Calculated properties

transition-state theory on r²SCAN+rVV10 gives the reaction Mo(MeCp)(CO)2(NO) → Mo(MeCp)(CO)(NO)* + CO* (Mo(MeCp)(CO)2(NO) = dicarbonyl(methylcyclopentadienyl)(nitrosyl)molybdenum) on bare (111) face of platinum (supercell area 1.07 nm², p_gas = 10 Pa) (remark: this method missed its lab check on sticking probabilities; a lower path may exist; its electronic state is in doubt; with estimated vibrations) a log10 of the site-normalised net rate (s⁻¹) at 150 °C, parallel reactions not considered of 4.2, a log10 of the site-normalised net rate (s⁻¹) at 250 °C, parallel reactions not considered of 4.2, a log10 of the site-normalised net rate (s⁻¹) at 350 °C, parallel reactions not considered of 4.1 and a log10 of the site-normalised net rate (s⁻¹) at 450 °C, parallel reactions not considered of 4.1.
transition-state theory on HSE06-D3(BJ)//r²SCAN+rVV10 predicts that the reaction O-H* + MoO2Cl2 → O-MoO2Cl* + HCl at a full inhibitor layer of CF3COOH (bound by CF3COOH + OH* → C2O2F3* + H2O; 3.6 per nm²) on amorphous Al₂O₃ with 7.2 OH/nm² (supercell area 1.11 nm², p_gas = 10 Pa) (remark: not checked against measurements; an unconfirmed saddle; one patch of a glass that a learned potential made; other bonds change too; the slab has a lower form; with estimated vibrations) has a log10 of the site-normalised net rate (s⁻¹) at 250 °C, parallel reactions not considered of -8.4, a log10 of the site-normalised net rate (s⁻¹) at 400 °C, parallel reactions not considered of -6.7 and a log10 of the site-normalised net rate (s⁻¹) at 550 °C, parallel reactions not considered of -5.5.
transition-state theory on optB88-vdW//r²SCAN+rVV10 gives the reaction AcOH → OAc* + H* (by O-H scission; AcOH = acetic acid) on amorphous Ta₂O₅ with 4.7 OH/nm² (supercell area 1.27 nm², p_gas = 10 Pa) (remark: r2SCAN+rVV10 missed its lab check on sticking probabilities; one patch of a glass that a learned potential made; the product can fall back, so it assumes a further step that takes 1 s; the slab has a lower form; with estimated vibrations) a log10 of the site-normalised net rate (s⁻¹) at 150 °C, parallel reactions not considered of -4.1, a log10 of the site-normalised net rate (s⁻¹) at 250 °C, parallel reactions not considered of -3.5, a log10 of the site-normalised net rate (s⁻¹) at 350 °C, parallel reactions not considered of -4.4 and a log10 of the site-normalised net rate (s⁻¹) at 450 °C, parallel reactions not considered of -5.8.
transition-state theory on optB88-vdW//r²SCAN+rVV10 gives the reaction Ru(EtCp)2 → C14H17Ru* + H* (by C-H scission; Ru(EtCp)2 = bis(ethylcyclopentadienyl)ruthenium) at a full inhibitor layer of 1,2,4-triazole (bound by triazole → C2H3N3*; 3.8 per nm²) on bare Ru(0001) (1.57 nm² cell, gas at 10 Pa) (remark: not checked against measurements; an unconfirmed saddle; assumes that the H is carried off; the inhibitors move aside, over an unknown barrier; with estimated vibrations) a log10 of the site-normalised net rate (s⁻¹) at 150 °C, parallel reactions not considered of -1.1, a log10 of the site-normalised net rate (s⁻¹) at 250 °C, parallel reactions not considered of -1.2 and a log10 of the site-normalised net rate (s⁻¹) at 350 °C, parallel reactions not considered of -1.2.